compound  space group  functional  remark  minimum distance from Ge to its nearest neighbors [angstrom]  maximum distance from Ge to its first-shell neighbors [angstrom]
Ge$_{2}$STe  Cm  LDA  -  2.489  3.084
GePd$_{3}$SnZn$_{3}$  Pm  PBEsol  -  2.649  3.000
Ni4SiGe3  Pm  PBE  -  2.347  2.845
PdNiGe2  P21/m  PBEsol  -  2.324  2.779
GeMg$_{2}$O$_{4}$Sn  Cm  rev-vdW-DF2  -  1.926  2.263
GeSiZr  C2/c  PBEsol  -  2.672  3.418
GeMg$_{3}$O$_{4}$  Cm  rev-vdW-DF2  -  1.900  1.900
CdGeN2  P3m1  PBE  doubtful  1.785  1.785